DFT results

Compound	Space group	System	Functional	Remark	Result
amorphous GeSe	-	one H2 molecule, at one cell's bottleneck, in a ring of 9 Ge and 4 Se atoms, centred 1.89 Å from the nearest atom of the undisturbed glass, closest contact H to Ge 2.56 Å	r2SCAN+rVV10	a learned potential made the glass; a lower path may be missing	length of the hop over the barrier 3.0 Å; largest net move of an atom of the glass in the hop over the barrier 0.9 Å; barrier of that single hop from its shallower side (at coarser settings) 0.09 eV; barrier of that single hop from its deeper side (at coarser settings) 0.40 eV
Sc,V-codoped polar orthorhombic HfO2 (Pca2₁) with 3.12% Sc and 3.12% V on the cation sites	-	σ = 0, one Hf30ScVO64 SQS supercell, coherent polarization reversal with polar/spacer layer exchange	r2SCAN meta-GGA	the same calculation in r2SCAN+rVV10 missed its lab check; another path to the same state is lower; real films switch at far lower fields	intrinsic coercive field from the path's steepest slope (forward) 15.0 MV/cm; intrinsic coercive field from the path's steepest slope (backward) 15.3 MV/cm
gas-phase product complex Rh(CH3N(CH3)NH)F5·HF from the protonolysis RhF6 + (CH3)2NNH2	-	spin quartet	r2SCAN-D4//ωB97X-D3(BJ)	not checked against measurements	enthalpy at 298 K relative to the separated reactants -304.0 kJ/mol
wurtzite GaN	P6_3mc	complex formed by a calcium substitutional on gallium and a hydrogen interstitial (Ca(Ga)–H(i)), charge-state-specific ground-state geometry	HSE06 hybrid DFT	not checked against measurements	relaxation volume (charge 0) 13.0 Å³; slope of the formation energy with tensile biaxial strain in the (001) plane (charge 0) -275 meV/%; slope of the formation energy with tensile strain under uniaxial stress along [100] (charge 0, minimum over orientations) -101 meV/%; slope of the formation energy with tensile strain under uniaxial stress along [100] (charge 0, maximum over orientations) -89 meV/%
isolated Zr adatom at the A step of stepped Pt(111) (square microfacet)	-	-	transition-state theory on r2SCAN+rVV10 with PBEsol's prefactor	this method missed its lab check on barriers; the adatom is metastable, as it's lower once it enters or rearranges the surface; the slab's magnetism may be an artefact; only a scale, as the barrier is under 3 kT	rate per path of hopping on the terrace (400 °C) 2.7e+11 s⁻¹
alpha-quartz SiO2	P3221	Mg on Si's site next to interstitial Li, charge 0, spin 1/2, about C1 symmetry, nucleus: Si with 4 O at 1.60 to 1.63 Å, 3.73 Å from the atom with the most spin	r2SCAN on HSE06 geometries	the isotropic part lacks core polarization	isotropic ²⁹Si hyperfine coupling a 3.54 MHz; axial ²⁹Si hyperfine coupling b (A∥ = a + 2b) -0.33 MHz
bixbyite In2O3	Ia-3	N on O's site next to interstitial H, net spin 1 μB at charge +3 and 0 μB at charge +2, in a metastable form at charge +3	HISS	it has rearranged away from the named sites; one charge is never the lowest (negative U); the pair isn't bound at some charges	mass-weighted displacement ΔQ between the charge states (+3/+2) 4.54 amu^½ Å; largest displacement of an atom between the charge states (+3/+2) 0.73 Å
3C-SiC	F-43m	Sn on C's site, charge +3, 3 unpaired electrons, no free-carrier scattering, 1e20 defects/cm³	HSE06 (partly with r2SCAN force constants) + T-matrix and Boltzmann transport	the same calculation in r2SCAN missed its lab check on dopants that give free carriers; the defect's scattering is probably a little low; leaves out scattering by the defect's spin or reorientation; may not be converged in the phonon mesh; from a small supercell, whose images affect the defect strongly	lattice thermal conductivity at 300 K (free paths limited by boundaries to 20 nm) 28.2 W/(m K); lattice thermal conductivity at 300 K (free paths limited by boundaries to 100 nm) 59.8 W/(m K); lattice thermal conductivity at 300 K (free paths limited by boundaries to 1000 nm) 95.7 W/(m K)